LaSbO4 (P21/c) | r2SCAN+rVV10 | mass density 6.14 g/cm3 | energy above the convex hull of competing phases 134 meV atom⁻¹ | cohesive energy (E_coh) 5.54 eV/atom
Ta4Mo3Rh (Pmmm) | DFT (r2SCAN) | mass density 14.08 g/cm3 | energy above the convex hull of competing phases 10 meV atom⁻¹ | cohesive energy (E_coh) 7.08 eV/atom | DOS at the Fermi level 0.59 per eV per atom
HeTi36 (No. 187), no spin | DFT (r2SCAN) | mass density 4.55 g/cm3 | cohesive energy (E_coh) 4.47 eV/atom | DOS at the Fermi level 0.824 per eV per atom
NaTa3N5 (sodium tantalum nitride) (No. 63) | DFT-PBEsol | mass density 10.09 g/cm3 | energy above the convex hull of competing phases 51 meV atom⁻¹ | DOS at the Fermi level 0.27 per eV per atom
HfTiW4 (F-43m) | DFT (r2SCAN) | mass density 15.10 g/cm3 | energy above the convex hull of competing phases 60 meV atom⁻¹ | cohesive energy (E_coh) 7.23 eV/atom | DOS at the Fermi level 0.36 per eV per atom
Zr2Fe7 intermetallic (No. 12) | DFT (r2SCAN) | mass density 7.55 g/cm3 | energy above the convex hull of competing phases 29 meV atom⁻¹ | cohesive energy (E_coh) 5.01 eV/atom | DOS at the Fermi level 0.57 per eV per atom
ordered Ba0.25Sr0.75HfO3 (No. 123) | hybrid DFT (HSE06) | mass density 7.68 g/cm3 | energy above the convex hull of competing phases 30 meV atom⁻¹
LiTi3Te6 (lithium titanium telluride) (No. 162) | r2SCAN+rVV10 | mass density 5.78 g/cm3 | energy above the convex hull of competing phases 0 meV atom⁻¹ | cohesive energy (E_coh) 4.03 eV/atom | DOS at the Fermi level 0.50 per eV per atom